HSE06 hybrid DFT gives the N-N pair (NO–NO) in ferroelectric orthorhombic hafnium oxide (most favourable atomic arrangement for each defect charge) (remark: the spin is unsure; the supercell may bias an open shell's anisotropy; its two charges lie on unlike sites or axes; not checked against measurements) a (+3/+2) charge transition level above the VBM at -1.5% hydrostatic volume change of 1.865 eV, a (+3/+2) charge transition level above the VBM at +1.5% hydrostatic volume change of 2.044 eV, a CTL (+3/+2) referenced to the valence band edge, -2% in-plane biaxial strain on (001) of 1.667 eV, a CTL (+3/+2) referenced to the valence band edge, +2% in-plane biaxial strain on (001) of 2.345 eV, an ε(+3/+2) − E_VBM under [100] uniaxial stress at -1% strain of 1.840 eV and an ε(+3/+2) − E_VBM under [100] uniaxial stress at +1% strain of 2.062 eV.